reaction 2 Ni(iPr-amd)2(g) + 3/2 SiH3Cl(g) → Ni2Si(s) + 4 CH3CH(CH3)NC(CH3)NC(CH3)CH3(g) + 1/2 SiHCl3(g) + 4 H2(g), iPr-amd: N,N'-diisopropylacetamidinate
functional: r2SCAN+rVV10//rev-vdW-DF2
remark: this method missed its lab check, putting depositions too far uphill
reaction energy from total electronic energies: 0.23 eV
Gibbs reaction energy at 200 °C, all gases at 1 bar each: -4.29 eV
Gibbs reaction energy at 300 °C, all gases at 1 bar each: -5.08 eV
Gibbs reaction energy at 400 °C, all gases at 1 bar each: -5.87 eV